crystal	space group	theory	remark	result
Cd5Se3Te2	R3m, No. 160	HSE	without LO-TO splitting	top zone-centre optical mode 194 cm^-1
GaAl6Sb7	R3m, No. 160	GGA-PBEsol	-	formation energy per atom -0.12 eV atom⁻¹
CaCuO2	P4/mmm, No. 123	GGA-PBEsol	-	formation energy per atom -1.88 eV atom⁻¹
InBiTa2O8	P-1	r²SCAN	without LO-TO splitting	top zone-centre optical mode 873 cm^-1